First-principles data

PBEsol ΔSCF on r2SCAN geometries run on wurtzite AlN (P63mc), Mg on Al's site next to Ti on Al's site, charge 0, atom: Ti with 4 N at 1.87 to 1.94 Å, part of the defect (remark: such values missed their lab check, which had only other elements) finished: Ti 2p core-level binding energy shift relative to substitutional Ti on the Al site in charge state +1 = -0.62 eV
PBEsol ΔSCF on r2SCAN geometries run on HfO₂ (monoclinic, (010) orientation) between TiN(001) electrode layers, Ti atom (bonded to 4 N at 2.02 to 2.10 Å and 1 O at 2.35 Å; 2.2 Å from the defect's centre; in the electrode's outer plane) at an N vacancy (in the electrode's outer plane) in a stack (remark: atoms' shifts narrowly missed their lab check; one small model of the interface; the stack has a lower, rebuilt form) finished: ΔEB(Ti 2p) relative to the same atom in the defect-free system = -0.28 eV, initial-state component of the Ti 2p CLS vs. the same atom in the defect-free cell = -0.29 eV, final-state term of ΔEB(Ti 2p) relative to the same atom in the defect-free model = 0.01 eV